Compound & System & Method & Remark & Result \\
\hline
Al_Hf–V_O defect pair at a 90° head-to-tail domain wall on the (011) plane of ferroelectric Hf₀.₅Zr₀.₅O₂ (Pca21) & a twin that exchanges b and c, by the operation (a,c,b), cations ordered in planes that alternate along a, charge +1, defect at (0, 0, 0) and (0.25, -0.25, -0.25) of the non-polar parent's cell, 3-fold O site, one defect per 75 Å² of wall & PBEsol on r²SCAN+rVV10 geometries & not checked against measurements; the periodic cell distorts the wall's potential step; the wall slides freely from some places; uncorrected for its images' field, which can attract the wall & defect–wall interaction energy, with attraction counted as positive 0.700 eV \\
(213̄0) 180° domain wall decorated with a nitrogen vacancy in wurtzite GaN & an IDB* with a kink every 2½ cells, whose step moves those kinks, charge +3, one defect per 87 Å² of wall & HSE06 on r²SCAN+rVV10 geometries & not checked against measurements; one structure has almost no gap; an electronic state is unsure; uncorrected for its images' field, which can attract the wall & defect–wall interaction energy, with attraction counted as positive 0.437 eV; magnitude of ΔE between the domains on either side of the wall 0.001 eV \\
Si in place of Al paired with C in place of N at the 180° domain wall on (11-20) in wurtzite AlN & the armchair inversion boundary, charge 0, defect at (0.333, 0.667, 0) and (-0.333, 0.333, 0) of the non-polar parent's cell, one defect per 107 Å² of wall & HSE06 on r²SCAN+rVV10 geometries & not checked against measurements & defect–wall interaction energy, with attraction counted as positive 0.036 eV; magnitude of ΔE between the domains on either side of the wall 0.000 eV \\
Mg_Al substitutional defect at the 180° DW on (101̄0) in wz-AlN & the zigzag inversion boundary IDB*, charge -1, one defect per 93 Å² of wall & r²SCAN+rVV10 & not checked against measurements; uncorrected for its images' field, which can attract the wall & defect–wall interaction energy, with attraction counted as positive 0.083 eV; magnitude of ΔE between the domains on either side of the wall 0.000 eV \\
Y_Al substitutional defect at the 180° DW on (101̄0) in wz-AlN & the zigzag inversion boundary IDB*, charge 0, one defect per 93 Å² of wall & r²SCAN+rVV10 & not checked against measurements & defect–wall interaction energy, with attraction counted as positive 0.060 eV; magnitude of ΔE between the domains on either side of the wall 0.000 eV \\
O vacancy at the 180° domain boundary on the (010) plane in polar Pca2₁ Hf₀.₅Zr₀.₅O₂ & with the tetragonal pattern kept and the polar layers in register, cations ordered in planes that alternate along c, at +1% biaxial strain across the polar axis, charge +2, defect at (0.25, 0.75, 0.25) of the non-polar parent's cell, 3-fold O site, one defect per 53 Å² of wall & LDA on r²SCAN+rVV10 geometries & not checked against measurements; the periodic cell distorts the wall's potential step; the wall slides freely from some places; the wall is held partway through a step, so it depends on the defects' spacing; uncorrected for its images' field, which can attract the wall & defect–wall interaction energy, with attraction counted as positive 0.557 eV \\
Sc in place of Al paired with Sc in place of Al at the 180° domain wall on (21-30) in wurtzite AlN & an IDB* with a kink every 2½ cells, whose step moves those kinks, charge 0, defect at (0.333, 0.667, 0) and (-0.667, 0.667, 0) of the non-polar parent's cell, one defect per 82 Å² of wall & LDA on r²SCAN+rVV10 geometries & not checked against measurements & defect–wall interaction energy, with attraction counted as positive 0.106 eV; magnitude of ΔE between the domains on either side of the wall 0.001 eV \\
C-doped 180° (010) domain wall (C on the Hf site) in the polar orthorhombic Pca2_1 phase of Hf₀.₅Zr₀.₅O₂ & with the tetragonal pattern reversed and the polar layers in register, which is locally Pbca, cations ordered in planes that alternate along c, charge 0, defect at (0, 0, 0) of the non-polar parent's cell, one defect per 53 Å² of wall & LDA on r²SCAN+rVV10 geometries & not checked against measurements; the two domains differ here, though by symmetry they shouldn't & defect–wall interaction energy, with attraction counted as positive -0.004 eV; magnitude of ΔE between the domains on either side of the wall 0.401 eV \\
Fe_Ti–V_O defect complex at the 180° (100) domain wall in tetragonal PbTiO₃ & with a and b clamped to SrTiO3, charge +1, defect at (0.5, 0.5, 0.5) and (0.5, 0.5, 0) of the non-polar parent's cell, one defect per 65 Å² of wall & r²SCAN+rVV10 & not checked against measurements; the defect partly reverses its neighbours; uncorrected for its images' field, which can attract the wall & defect–wall interaction energy, with attraction counted as positive 0.174 eV; magnitude of ΔE between the domains on either side of the wall 0.114 eV \\
O vacancy at the 180° domain boundary on the (010) plane in polar Pca2₁ HfO₂ & with the tetragonal pattern reversed and the polar layers in register, which is locally Pbca, charge +2, defect at (0.25, 0.75, 0.25) of the non-polar parent's cell, 3-fold O site, one defect per 106 Å² of wall & PBEsol on r²SCAN+rVV10 geometries & not checked against measurements; uncorrected for its images' field, which can attract the wall & defect–wall interaction energy, with attraction counted as positive -0.002 eV; magnitude of ΔE between the domains on either side of the wall 0.001 eV \\
B_Al substitutional defect at the 180° DW on (213̄0) in wz-AlN & an IDB* with a kink every 2½ cells, whose step moves those kinks, at +2% biaxial strain across the polar axis, charge 0, one defect per 82 Å² of wall & LDA on r²SCAN+rVV10 geometries & not checked against measurements & defect–wall interaction energy, with attraction counted as positive 0.120 eV; magnitude of ΔE between the domains on either side of the wall 0.001 eV \\
a vacancy of N at the 180° domain wall on (10-10) in wurtzite AlN & the zigzag inversion boundary IDB*, charge +3, one defect per 93 Å² of wall & r²SCAN on r²SCAN+rVV10 geometries & not checked against measurements; uncorrected for its images' field, which can attract the wall & defect–wall interaction energy, with attraction counted as positive 0.531 eV; magnitude of ΔE between the domains on either side of the wall 0.000 eV \\
O_N substitutional defect at the 180° DW on (213̄0) in wz-AlN & an IDB* with a kink every 2½ cells, whose step moves those kinks, charge +1, one defect per 123 Å² of wall & LDA on r²SCAN+rVV10 geometries & not checked against measurements; uncorrected for its images' field, which can attract the wall & defect–wall interaction energy, with attraction counted as positive 0.140 eV; magnitude of ΔE between the domains on either side of the wall 0.000 eV \\
Al-doped 180° (010) domain wall (Al on the Hf site) in the polar orthorhombic Pca2_1 phase of HfO₂ & with the tetragonal pattern kept and the polar layers in register, charge -1, defect at (0, 0, 0) of the non-polar parent's cell, one defect per 53 Å² of wall & PBEsol on r²SCAN+rVV10 geometries & not checked against measurements; the wall slides freely from some places; uncorrected for its images' field, which can attract the wall & defect–wall interaction energy, with attraction counted as positive 0.290 eV \\
Si-doped 180° (100) domain wall (Si on the Hf site) in the polar orthorhombic Pca2_1 phase of HfO₂ & with the tetragonal pattern kept and the polar layers in register, charge 0, defect at (0, 0, 0) of the non-polar parent's cell, one defect per 51 Å² of wall & r²SCAN on r²SCAN+rVV10 geometries & not checked against measurements; the fixed cell favours places midway through a step; the wall is held partway through a step, so it depends on the defects' spacing & defect–wall interaction energy, with attraction counted as positive 0.687 eV \\
Mo in place of Nb at the 180° domain wall on (11-20) in R3c LiNbO3 & the Y wall, charge +1, defect at (0, 0, 0) of the non-polar parent's rhombohedral cell, one defect per 82 Å² of wall & r²SCAN on r²SCAN+rVV10 geometries & not checked against measurements; uncorrected for its images' field, which can attract the wall & defect–wall interaction energy, with attraction counted as positive -0.020 eV; magnitude of ΔE between the domains on either side of the wall 0.001 eV \\